First-principles data

Zr3NbC2N2 (11-20) surface [R-3m, #166], film thickness 6.4 Å by BEEF-vdW → work function 3.55 eV
La3Pd4Zn4 [C2/m], Pt substituting for Pd (next to 3 La and 6 Zn), 1 in 12 by OFR2 → electronic density of states near the Fermi level (within about 0.4 eV) 0.549 states/eV per atom
LiPrO2 [P21/c], (010) surface, 6.0 Å film by PBEsol+SOC → magnetization M 0.49 Bohr magnetons per atom
Li2Cu2TiS4 (001) surface [I-42m, #121], film thickness 11.2 Å by DFT-LDA (remark: doubtful: it includes the strain energy of another functional's geometry) → E_surf 0.59 J/m2
YFe2O6 [P-31m, #162] by r2SCAN meta-GGA → D_calc 4.965 g/cc, mean distance to the closest neighbouring atom 1.896 angstrom, a-axis lattice constant 4.853 angstrom, c lattice constant 4.864 angstrom, mean bond length at the Fe site for 6-fold coordination 1.848 angstrom
Ca4Pt2Pd (10-11) surface [R-3m, #166], film thickness 8.3 Å by DFT (PBEsol) → work function 2.49 eV
Sc6As2S [C2/m, #12] by r2SCAN meta-GGA → average volume per atom 20.4 A^3/atom
YbSi3 [I4/mmm, #139], neutral point defect H_i, supercell size: 64 atoms by SG4 → electronic density of states near the Fermi level (within about 0.4 eV) 0.330 states/eV per atom
Zr2Fe2In [P4/mbm], Ta substituting for Zr, 1 in 12 by DFT (PBEsol) → energy of substitution 0.70 eV
Hf2Zr3Sb3 [P63/mcm, #193], neutral point defect Zr_Hf, supercell size: 32 atoms by r2SCAN meta-GGA → electronic density of states near the Fermi level (within about 0.4 eV) 0.789 states/eV per atom
Ta3MoW2Al2 [I4mm, #107] by HSE06 hybrid DFT → formation energy -0.11 eV/atom
La2SeSTe4, neutral point defect V_La (next to 4 S, 1 Se and 4 Te) in a sheet, supercell size: 32 atoms by EV93 (remark: doubtful) → work function 4.75 eV
KCrOsO6 [P312], (11-20) surface, 7.6 Å film by HSE06 hybrid DFT (remark: not the ground state; doubtful: this k-mesh is coarse for a metal) → ionization potential 6.51 eV
CdZnSiGeAs4 [I-4] by vdW-DF3-opt2 → average volume per atom 23.7 A^3/atom
YTa7Se4 [Amm2, #38], mid pair by HSE06+D3(BJ) (remark: doubtful: it includes the strain energy of another functional's geometry) → energy of the pair relative to the two isolated defects 0.194 eV
Zr6RuTeSe [P-6, #174] by DFT-LDA → formation energy -0.72 eV/atom
Hf2Sn3S9Se [Cm] by TASK → conduction-band effective mass 0.59 m_e
LiBa2ReN4 [P21/m], Tc substituting for Re, 1 in 4 by HSE06 hybrid DFT → computed largest gap near E_F 2.786 eV, computed ε(lowest unoccupied) − ε(highest occupied) 2.786 eV
Mg2Cd2HgSeTe4 [C2] by DFT-LDA → hole eff. mass (directional harmonic avg.) 0.202 m_e
CsIBr [Cm, #8] by PET-OMAD-S (machine-learned potential) → transverse sound velocity v_t of the polycrystalline aggregate 0.897 km s⁻¹, θ_D^el 81.76 K
ordered Sn0.8Ge0.2Te (11-20) surface [R-3m, #166], film thickness 6.6 Å by HISS (remark: doubtful: it includes the strain energy of another functional's geometry) → E_surf 0.39 J/m2
Li4Ca2MgSi2N6 [C2/m, #12], point defect In_Si, 1 in every 4 substituted by DFT (PBEsol) (remark: doubtful: the moment doesn't fit the electron count, so bands are partly filled on this k-mesh) → total magnetic moment per cell 0.564 μB, maximum local spin moment 0.067 μB
NbSe2Cl2 [P-1, #2], free-standing 2D crystal, 2L by r2SCAN+D3(BJ) → electron affinity (EA) 4.14 eV
Nb2Au, (100) surface slab, ~8 Å thick, outermost Nb replaced by Ta by TM → electronic density of states near the Fermi level (within about 0.2 eV) 0.802 states/eV per atom
Ti3Te, (111) film, about 7 Å thick, with Hf for the outermost Ti by HSEsol+SOC (remark: doubtful) → computed bandgap 0.24 eV
Li2PtH6 [Fm-3m], (111) surface, 15.3 Å film by DFT (PBEsol) → electron affinity (EA) 3.16 eV
NaAg2TlSe2 [P-3m1, #164] by DFT (PBEsol) → frequency of the lowest Γ-point optical mode (negative values denote imaginary frequencies) 38.76 1/cm
cubic Hf3N4 [I-43d], W substituting for Hf, 1 in 12 by r2SCAN meta-GGA → a-axis lattice constant 6.678 angstrom, average distance from the impurity site to the 8 nearest atoms 2.277 angstrom, volume change per atom -1.294 %
RhHg2 [P4/mmm, #123], point defect Zn_Hg, 1 in every 16 substituted by DFT (PBEsol) → electronic density of states near the Fermi level (within about 0.4 eV) 0.410 states/eV per atom
Zr2Ni2GeSb [Fdd2, #43], point defect Hf_Zr, 1 in every 8 substituted by r2SCAN meta-GGA → energy of substitution 0.26 eV
CsCdZn3As3 [Pmm2], Ga substituting for Zn (site 2 of 3), 1 in 12 by r2SCAN meta-GGA (remark: doubtful) → energy of substitution 0.40 eV
MoFePtNi [I-4m2, #119] by DFT (PBEsol) → magnetization M 0.48 Bohr magnetons per atom